First-principles data

Formula & Space group & Functional & Result \\
\hline
MgMoS4 & P2/c & DFT-LDA & near-Fermi-level density of states (DOS, window half-width ≈ 0.4 eV) 0.281 states/eV per atom \\
Pb3As4 & P-43m & DFT (PBEsol) & formation enthalpy 0.24 eV/atom \\
Y4GaSi3 & Cm & HSE06 hybrid DFT & near-Fermi-level density of states (DOS, window half-width ≈ 0.4 eV) 0.455 states/eV per atom; G_Hill 67.99 GPa; Young's modulus E in the Hill approximation 162.3 GPa; highest Gamma-point phonon wavenumber of the calculated cell 330.8 cm⁻¹; excess enthalpy over a mechanical mixture of Cmcm YGa and Cmcm YSi -12.25 meV/atom; VRH Poisson's ratio 0.194 \\
AgGeInS4 & I-4, no. 82 & MS-B86bl & conduction-band effective mass 0.25 m0 \\